Simulation summary

| formula | functional | remark | result |
|---|---|---|---|
| HfMg on amorphous Al2O3 | r2SCAN with HSE06 band edges | a learned potential made the glass; doubtful | Schottky barrier Φ_p 4.91 eV |
| body-centered tetragonal In(110) on top of tetragonal Mn₃Ga(100) | r2SCAN+rVV10 | - | ideal work of separation (W_sep) 1.81 J m-2; shortest interfacial contact distance 2.72 Å; work function of In minus that of Mn₃Ga -0.447 eV |
| P-AuBr(001) on a 4H-CdBr₂(0001) substrate | r2SCAN+rVV10 with HSE06 band edges | - | hole barrier from AuBr into CdBr₂ 1.99 eV; electron barrier from CdBr₂ into AuBr 0.607 eV |
| hexagonal TaB₂(10-12) contact to cubic ScN(100) | r2SCAN+rVV10 with HSE06 band edges | this method failed a lab check: a barrier's change between two metals on one substrate | Schottky barrier Φ_n 0.109 eV; Schottky barrier Φ_p 0.814 eV |
| bilayer with BN on top of MoS₂ | r2SCAN+rVV10 | - | interfacial binding energy (E_b) 17.6 meV/Å^2; vertical distance between the layers 3.39 Å; interface dipole energy -0.170 eV |
| SnSe(100) [Pnma] on top of cubic GaAs(111)A, lattice match 2 | r2SCAN+rVV10 | - | ideal work of separation (W_sep) 0.514 J m-2; shortest interfacial contact distance 2.62 Å; interface dipole potential 0.0491 eV |
| Pm-3m PrB6(111) on P63/mmc Ru(0001) | r2SCAN+rVV10 | - | ideal work of separation (W_sep) 3.37 J m-2; shortest interfacial contact distance 2.07 Å; work function of PrB₆ minus that of Ru -0.968 eV |
| hexagonal MnAs(10-10) on top of B2 HoRh(110) | r2SCAN+rVV10 | - | ideal work of separation (W_sep) 2.34 J m-2; shortest interfacial contact distance 2.51 Å; work function of MnAs minus that of HoRh 1.15 eV |
| tetragonal InGaAs₂(100) [zincblende (110)] on top of monoclinic Pb₂O₃(10-1), lattice match 2 | r2SCAN+rVV10 | - | ideal work of separation (W_sep) 1.58 J m-2; shortest interfacial contact distance 1.81 Å; interface dipole potential 0.126 eV |
| Rh(001)/orthorhombic perovskite-structured LaScO₃(010) interface | r2SCAN+rVV10 | this method failed a lab check: a work of adhesion's change between two substrates | wetting angle 116 deg |
| bilayer with In2Se3-tet on top of SnSb₂Te₄ | r2SCAN+rVV10 | - | interfacial binding energy (E_b) 13.3 meV/Å^2; vertical distance between the layers 3.59 Å; interface dipole energy 0.00753 eV |
| Pm-3m LaCd(100) on P21/c HfO2(10-1) | r2SCAN+rVV10 | this method failed a lab check: work of separation | ideal work of separation (W_sep) 1.65 J m-2 |
| hexagonal ZrB₂(10-11) on top of hexagonal ScB₂(10-11), lattice match 2 | r2SCAN+rVV10 | - | ideal work of separation (W_sep) 2.80 J m-2; shortest interfacial contact distance 1.80 Å; work function of ZrB₂ minus that of ScB₂ 0.344 eV |
| MgS0.875Se0.125/ZnS0.375Se0.625 on ZnS0.125Se0.875(001) | HSE06 + SOC | - | electron barrier from MgS₀.₈₇₅Se₀.₁₂₅ into ZnS₀.₃₇₅Se₀.₆₂₅ -0.460 eV; hole barrier from MgS₀.₈₇₅Se₀.₁₂₅ into ZnS₀.₃₇₅Se₀.₆₂₅ -1.23 eV; theoretical energy gap of MgS₀.₈₇₅Se₀.₁₂₅ 4.24 eV; theoretical energy gap of ZnS₀.₃₇₅Se₀.₆₂₅ 2.55 eV |
| monoclinic V₂Se₉(110) on top of tetragonal InGaAs₂(001) [zincblende (100)] | r2SCAN+rVV10 | - | ideal work of separation (W_sep) 0.684 J m-2; shortest interfacial contact distance 2.49 Å; interface dipole potential 0.861 eV |
| P-4m2 AlInP2(001) [zincblende (100)] on Fm-3m NaCl(100) | r2SCAN+rVV10 | - | ideal work of separation (W_sep) 0.517 J m-2; shortest interfacial contact distance 2.98 Å; interface dipole potential 1.22 eV |